First-principles data

1. S-covered ZrN(100) at a coverage of 7.2 S atoms/nm², starting from the clean surface, surface area of 0.84 nm² per cell: r2SCAN+rVV10 (remark: a rebuilt layer, which a real surface needn't reach; from a provisional projection; the slab may be too thin) initial-state average ICOHP of the back bonds to N left unbroken, for surface Zr that gains 1 added S neighbours -3.69 eV, average Zr-N back-bond ICOHP after surface modification (unbroken bonds, surface Zr with 1 added S) -3.71 eV